Task: estimate the r2SCAN result for VCrRuSi [F-43m].
Answer: C_abs/V of a small sphere in water (400–700 nm) 5.8 μm²/μm³ and C_abs/V of a small sphere in water (700–1350 nm) 3.2 μm²/μm³

Task: estimate the r2SCAN result for Ca2ScMgO [P4/mmm].
Answer: C_abs/V of a small sphere in water (400–700 nm) 25 μm²/μm³ and C_abs/V of a small sphere in water (700–1350 nm) 11 μm²/μm³